First-principles data

DFT-LDA predicts that Mo3N2 (R3m) has a density of states within about 0.2 eV of the Fermi energy of 0.544 states/eV per atom.

DFT-LDA gives GeSi4C5 (I-4m2) (+1.2% uniaxial strain along [110]) (remark: doubtful) a direction-averaged hole mass mh (harmonic mean) of 0.484 mₑ.